Computed values

At the the study of adsorption in HSE06+D4 (starting from r2SCAN's structures) level, the (210) surface of FeB-type HfSi (Pnma) shows an adsorption energy of H by HSE06+D4 of -0.26 eV, an adsorption energy of OH by HSE06+D4 of -1.19 eV and an adsorption energy of H less that of OH by HSE06+D4 of 0.94 eV.
At the the study of adsorption in HSE06+D4 (starting from r2SCAN's structures) level, the (001) intermetallic Ni₂Sn surface (P4/nmm, #129) shows an adsorption energy of H by HSE06+D4 of 0.09 eV, an adsorption energy of CO by HSE06+D4 of -1.42 eV and an adsorption energy of H less that of CO by HSE06+D4 of 1.51 eV.
According to the study of adsorption in HSE06+D4 (starting from r2SCAN's structures), the (100) surface plane of hafnium tantalum carbide (Hf₃TaC₄) (Pm3̄m, #221) has an adsorption energy of H by HSE06+D4 of -0.40 eV.
At the the study of adsorption in HSE06+D4 (starting from r2SCAN's structures) level, the (110) surface of Y6CoV5O24 (F222) shows an adsorption energy of H by HSE06+D4 of -2.87 eV.
According to the study of adsorption in HSE06+D4 (starting from r2SCAN's structures), the (102) surface of CdGa2SiP4 (I-42m) (slab: large) has an adsorption energy of H by HSE06+D4 of -0.22 eV.
According to the study of adsorption in HSE06+D4 (starting from r2SCAN+rVV10's structures), the (101̄0) surface plane of silver fluoride (Ag₃F₂) (P6₃/mmc, #194) has an adsorption energy of H by HSE06+D4 of -0.46 eV.
At the the study of adsorption in HSE06+D4 (starting from r2SCAN's structures) level, the (010) surface plane of copper gold telluride (Cu₅Au₃Te) (Cmcm, #63) shows an adsorption energy of H by HSE06+D4 of 0.24 eV, an adsorption energy of CO by HSE06+D4 of -0.12 eV and an adsorption energy of H less that of CO by HSE06+D4 of 0.36 eV.
According to the study of adsorption in HSE06+D4 (starting from r2SCAN's structures), the (010) NaCa₃CeV₃O₁₃ surface (P1̄, #2) has an adsorption energy of H by HSE06+D4 of -1.47 eV.
At the the study of adsorption in HSE06+D4 (starting from r2SCAN's structures) level, the (0001) surface plane of titanium molybdenum zinc carbide (Ti₅Mo₂Zn₂C₆) (R3m, #160) (remark: on one of two sides that nearly tie) shows an adsorption energy of H by HSE06+D4 of -0.49 eV.
At the the study of adsorption in HSE06+D4 (starting from r2SCAN's structures) level, the (101̄) surface plane of platinum boride (Pt₄B₃) (C2/c, #15) shows an adsorption energy of H by HSE06+D4 of -0.97 eV.
At the the study of adsorption in HSE06+D4 (starting from r2SCAN's structures) level, the (100) surface of LiSi2P3 (Cmc21) (slab: large) (remark: at this coverage) shows an adsorption energy of H by HSE06+D4 of 0.27 eV.
According to the study of adsorption in HSE06+D4 (starting from r2SCAN+rVV10's structures), the (100) surface plane of erbium bismuth sulfide (ErBiS₃) (Pnma, #62) (slab: large) has an adsorption energy of H by HSE06+D4 of 0.15 eV.
According to the study of adsorption in HSE06+D4 (starting from r2SCAN's structures), the (011̄2) surface plane of sodium silver gallium oxide (NaAgGa₂O₄) (P3̄m1, #164) (remark: at this coverage) has an adsorption energy of H by HSE06+D4 of 0.49 eV.
According to the study of adsorption in HSE06+D4 (starting from r2SCAN's structures), the (201) surface plane of scandium niobium carbide (ScNb₃C₄) (Cmmm, #65) has an adsorption energy of H by HSE06+D4 of -0.45 eV.
At the the study of adsorption in HSE06+D4 (starting from r2SCAN's structures) level, the (100) surface of Sr8Bi8O19 (P21/m) (slab: large) shows an adsorption energy of H by HSE06+D4 of 0.21 eV.
According to the study of adsorption in HSE06+D4 (starting from r2SCAN's structures), the (001) ε1-copper germanide surface (Pmmn, #59) has an adsorption energy of H by HSE06+D4 of -0.28 eV, an adsorption energy of S by HSE06+D4 of -0.95 eV and an adsorption energy of H less that of S by HSE06+D4 of 0.67 eV.
At the the study of adsorption in HSE06+D4 (starting from r2SCAN's structures) level, the (001) intermetallic CaAgTlIn surface (Pnma, #62) shows an adsorption energy of H by HSE06+D4 of 0.02 eV, an adsorption energy of CO by HSE06+D4 of -0.70 eV and an adsorption energy of H less that of CO by HSE06+D4 of 0.72 eV.
At the the study of adsorption in HSE06+D4 (starting from r2SCAN's structures) level, the (101̄0) surface plane of zirconium ruthenium antimonide (Zr₅RuSb₃) (P6₃/mcm, #193) shows an adsorption energy of H by HSE06+D4 of -1.09 eV.
At the the study of adsorption in HSE06+D4 (starting from r2SCAN's structures) level, the (001) surface of AgScZrTiTe6 (P1) shows an adsorption energy of H by HSE06+D4 of 0.97 eV, an adsorption energy of CO by HSE06+D4 of -0.56 eV and an adsorption energy of H less that of CO by HSE06+D4 of 1.54 eV.
At the the study of adsorption in HSE06+D4 (starting from r2SCAN+rVV10's structures) level, the (011) Rb₃VSe₃S surface (Pnma, #62) (slab: large) shows an adsorption energy of H by HSE06+D4 of 0.06 eV.
At the the study of adsorption in HSE06+D4 (starting from r2SCAN+rVV10's structures) level, the (010) surface of CsRb2VSe3S (Cmc21) shows an adsorption energy of H by HSE06+D4 of 0.06 eV.
At the the study of adsorption in HSE06+D4 (starting from r2SCAN's structures) level, the (001) surface plane of hafnium tantalum carbide (Hf₂TaC₃) (Immm, #71) shows an adsorption energy of H by HSE06+D4 of -0.19 eV.
According to the study of adsorption in HSE06+D4 (starting from r2SCAN+rVV10's structures), the (110) surface plane of nickel copper zinc germanide (Ni₂Cu₂Zn₃Ge) (P4/mmm, #123) has an adsorption energy of H by HSE06+D4 of -0.49 eV.
According to the study of adsorption in HSE06+D4 (starting from r2SCAN's structures), the (10-1) surface of GaVF5 (C2/c) (slab: large) has an adsorption energy of H by HSE06+D4 of 0.43 eV.
At the the study of adsorption in HSE06+D4 (starting from r2SCAN's structures) level, the (110) surface plane of scandium nickel carbide (ScNiC₂) (P4/nmm, #129) shows an adsorption energy of H by HSE06+D4 of -0.83 eV, an adsorption energy of CO by HSE06+D4 of -2.04 eV and an adsorption energy of H less that of CO by HSE06+D4 of 1.20 eV.
According to the study of adsorption in HSE06+D4 (starting from r2SCAN's structures), the (210) ZnAl₂SiAs₄ surface (P222₁, #17) has an adsorption energy of H by HSE06+D4 of -0.24 eV.
At the the study of adsorption in HSE06+D4 (starting from r2SCAN's structures) level, the (010) surface of Zr3In (Cmcm) shows an adsorption energy of H by HSE06+D4 of -0.62 eV.
According to the study of adsorption in HSE06+D4 (starting from r2SCAN's structures), the (001) surface of Ta4Ru3Pd2 (I4/mmm) has an adsorption energy of H by HSE06+D4 of -0.24 eV, an adsorption energy of CO by HSE06+D4 of -0.93 eV and an adsorption energy of H less that of CO by HSE06+D4 of 0.69 eV.
At the the study of adsorption in HSE06+D4 (starting from r2SCAN's structures) level, the (11-20) surface of Zr3Os2Hg2 (R3) shows an adsorption energy of H by HSE06+D4 of -1.47 eV.
At the the study of adsorption in HSE06+D4 (starting from r2SCAN's structures) level, the (130) surface of Mg2ZnO3 (Immm) shows an adsorption energy of H by HSE06+D4 of 1.37 eV.
At the the study of adsorption in HSE06+D4 (starting from r2SCAN's structures) level, the (100) rock-salt yttrium monophosphide surface (slab: large) shows an adsorption energy of H by HSE06+D4 of 0.43 eV.
According to the study of adsorption in HSE06+D4 (starting from r2SCAN's structures), the (100) surface plane of scandium zirconium carbide (ScZr₇C₈) (Fm3̄m, #225) (remark: on one of two sides that nearly tie) has an adsorption energy of H by HSE06+D4 of -1.40 eV.